At the SCAN level, Y2C3N6 [C2/m] shows a computed Eg^dir of 2.969 eV.

At the N12 level, HfAgCuRb2Te4 [C222] (at p = 3 GPa) shows a computed Eg^dir of 1.562 eV.

According to RS-DDH, TlNO2 [P3_121] (-2.4% isotropic strain within the (0001) plane) has a computed Eg^dir of 3.686 eV.

According to r²SCAN, ordered Sn0.625Ge0.375O [P4mm] (+1.5% (001) biaxial strain, out-of-plane dimension fixed) has a computed Eg^dir of 0.900 eV.

According to PBEsol+D3, rh-In2O3 (+0.75% shear, axes [0001] and [1-100]) has a computed Eg^dir of 1.187 eV. In the lab, unstrained In2O3 (Ia-3) shows an optical gap of 3.7 eV.

At the DD-r²SCANH level, BeS [P4_2/mnm] shows a computed Eg^dir of 5.559 eV.

At the rVV10 level, C2Cl4N3P [Cmcm] shows a computed Eg^dir of 3.491 eV.

At the HSE06 level, ordered Ba0.25Sr0.75O2 [Fmmm] shows a computed Eg^dir of 4.186 eV.